LDA gives SrPbTi2O6 (P4/mmm) an average electron effective mass of 0.58 m_e.

MACE-MPA-0 (machine-learned potential) predicts that ZnHgOS (No. 156) (remark: without LO-TO splitting) has a highest-frequency Γ mode without LO–TO splitting of 392 cm^-1.

r2SCAN+D4 predicts that rhombohedral lanthanum gallate (+1.5% uniaxial strain along [0001]) has an average electron effective mass of 0.48 m_e.

PBE predicts that La2NP (No. 166) (-3% biaxial strain in the (0001) plane) has a Fermi-surface average of v_F of 3.507 10⁵ m/s, a strain energy per atom of 21.77 meV/atom and a direction-averaged in-plane stress σ_ip (positive for tension) of -5.063 GPa.